Simulation summary

Formula & System & Theory & Remark & Adsorption energy before reaction (negative if bound) [eV] \\
\hline
α-cristobalite SiO2(101) with 4.9 single silanols per nm² & reaction O-InEt2* + H2O → O-InEt(OH)* + C2H6 (co-reactant's ligand exchange; following O-H* + InEt3 → O-InEt2* + C2H6; the grafted In is bonded to one O and one OH of the surface), 1.63 nm² cell & RPBE//r2SCAN+rVV10 & not checked against measurements; includes a rearrangement of the surface & -0.47 \\